First-principles data

When the gas-phase dissociation Ti(NMe2)(OH)2⁻ → Ti(OH)2 + NMe2⁻ is calculated with ωB97M-V//ωB97X-D3(BJ) (remark: not checked against measurements; a ground state's spin is unsure), the 0 K dissociation energy is 3.05 eV.

We ran ωB97M-V//ωB97X-D3(BJ) on the gas-phase dissociation Ta(O)Me2⁻ → Ta(O)Me⁻ + CH3 (remark: not checked against measurements) and found that its 0 K dissociation energy is 3.19 eV.

We ran ωB97M-V//ωB97X-D3(BJ) on the gas-phase reaction SnCl2(NH2)2⁻ → SnCl2(NH2) + NH2⁻ (remark: not checked against measurements) and found that its 0 K dissociation energy is 3.95 eV.

We ran ωB97M-V//ωB97X-D3(BJ) on the gas-phase dissociation ZrCp(NH2)⁻ → ZrCp⁻ + NH2 (remark: not checked against measurements; a ground state's spin is unsure; spin-contaminated) and found that its 0 K dissociation energy is 4.17 eV.